| crystal | symmetry | case | method | result | measured |
|---|---|---|---|---|---|
| trigonal InGaAlAs$_3$ | P3m1 | - | r2SCAN | lattice constant a 4.113 Å; unit-cell edge length c 10.09 Å; crystal density 4.898 g/cm^3; average nearest-neighbour interatomic distance 2.480 Å | - |
| monoclinic Y$_4$In$_2$O | P2$_1$/m | +1% biaxial strain in the (001) plane | r2SCAN | lattice constant a 6.427 Å; cell length b 6.926 Å; unit-cell edge length c 9.047 Å; crystal density 5.331 g/cm^3; average nearest-neighbour interatomic distance 2.476 Å; shortest bond length from Y to its first coordination sphere 2.201 Å | - |
| tetragonal SrMnP | P4/nmm | at 3 GPa | PBEsol | lattice constant a 3.714 Å; unit-cell edge length c 8.763 Å; crystal density 4.768 g/cm^3; average nearest-neighbour interatomic distance 2.508 Å; shortest bond length from Sr to its first coordination sphere 3.003 Å; longest Sr bond length in the first coordination shell 3.315 Å | - |
| rhombohedral TiMnO$_3$ | R3c | at 2.5 GPa | r2SCAN | lattice constant a 5.156 Å; unit-cell edge length c 13.73 Å; crystal density 4.754 g/cm^3; average nearest-neighbour interatomic distance 1.912 Å; shortest bond length from O to its first coordination sphere 1.870 Å; longest O bond length in the first coordination shell 2.235 Å | TiMnO3 (II, R3c) at ambient pressure: a = 5.205, c = 13.699 Å (298 K); TiMnO3 (LiNbO3 structure (TiMnO3-II), R3c) at ambient pressure: density 4.68 g/cm³ |